{"formula": "Sc3Al4", "sg": "Immm", "xc": "r2SCAN meta-GGA", "reflectance (450 nm) [%]": 45, "reflectance (550 nm) [%]": 53, "reflectance (633 nm) [%]": 53, "reflectance (650 nm) [%]": 53}
{"formula": "IrF6", "sg": "Pnma", "xc": "r2SCAN+rVV10", "distance to the next valence band of its spin [eV]": 0.00}
{"formula": "BaCl2·2H2O", "sg": "P21/c", "xc": "r2SCAN meta-GGA", "electron mass (at 8° from [10−1]) [m_e]": 0.43, "electron mass (across that direction) [m_e]": 0.42}
{"formula": "Ti6Ge2As", "sg": "P-62m", "xc": "r2SCAN meta-GGA", "interband ε2 (3 eV)": 17, "interband ε2 (5 eV)": 11}
{"formula": "SrPdO(AsO4)", "sg": "C2/c", "xc": "r2SCAN shifted to the HSE06 gap", "refractive index at 589 nm (along c)": 1.73, "refractive index at 589 nm (perpendicular to the bc plane)": 1.81, "refractive index at 589 nm (along b)": 2.01}
{"formula": "RbLiMn2Br6", "sg": "C2/c", "xc": "r2SCAN+U+rVV10", "mean Bader basin volume (Rb) [Å³]": 27.3, "mean Bader basin volume (Li) [Å³]": 3.9, "mean Bader basin volume (Mn) [Å³]": 15.5, "mean Bader basin volume (Br) [Å³]": 42.9}
{"formula": "Mg2FeNbO6", "sg": "R3", "xc": "r2SCAN+U", "electron density of states mass [m_e]": 21, "effective density of conduction states at 300 K [per cm³]": 2.4e+21, "distance to the next conduction band of its spin [eV]": 0.01, "hole mass [m_e]": 4.3, "hole density of states mass [m_e]": 4.9, "effective density of valence states at 300 K [per cm³]": 2.7e+20}
{"formula": "Ir2ZnAl", "sg": "P4/mmm", "xc": "r2SCAN meta-GGA", "states at Fermi level with spin-orbit coupling [per eV per atom]": 0.24, "cohesive energy with spin-orbit coupling [eV/atom]": 5.11}
{"formula": "double perovskite Sr2NiUO6", "xc": "r2SCAN+U", "electron density of states mass [m_e]": 40, "effective density of conduction states at 300 K [per cm³]": 6.3e+21, "distance to the next conduction band of its spin [eV]": 0.04, "hole mass [m_e]": 1.6, "hole density of states mass [m_e]": 2.3, "effective density of valence states at 300 K [per cm³]": 9e+19}
{"formula": "VB4O7", "sg": "Cmcm", "xc": "HSE06 hybrid DFT", "sizes of the largest moments within atomic spheres (V) [μB]": 2.26}
{"formula": "W2Rh9Cu", "sg": "P4/mmm", "xc": "r2SCAN meta-GGA", "absorption of a small sphere in water (400 to 700 nm) [μm²/μm³]": 6.6, "absorption of a small sphere in water (700 to 1350 nm) [μm²/μm³]": 2.3}
{"formula": "CaLa3P4", "sg": "Pm-3m", "xc": "r2SCAN+rVV10", "remark": "metallic, and in good metals electrons carry most of the heat", "bulk over shear modulus": 2.13, "longitudinal sound speed [km/s]": 5.09, "transverse sound speed [km/s]": 2.74, "mean sound speed [km/s]": 3.06, "Debye temperature [K]": 303, "minimum lattice thermal conductivity [W/(m K)]": 0.65}
{"formula": "HfTiPt6", "sg": "P4/mmm", "xc": "r2SCAN meta-GGA", "interband ε2 (3 eV)": 28, "interband ε2 (5 eV)": 8.8}
{"formula": "Mg8Ni2Ir", "sg": "C2/m", "case": "193Ir Mössbauer parameters", "xc": "r2SCAN meta-GGA", "isomer shift against Ir metal (Ir) [mm/s]": 0.40}
{"formula": "Cs2SeCl4", "sg": "I4/mmm", "xc": "r2SCAN+rVV10", "nearest neighbours (Se–Cl) [Å]": 2.47, "nearest neighbours (Cs–Cl) [Å]": 3.50}
{"formula": "SnGeF6", "sg": "C2/m", "xc": "r2SCAN meta-GGA", "shear modulus [GPa]": 12.5, "Young's modulus [GPa]": 32.7, "Poisson ratio": 0.31, "density [g/cm³]": 4.80, "hydrostatic bulk modulus [GPa]": 4.6, "universal anisotropy index": 42}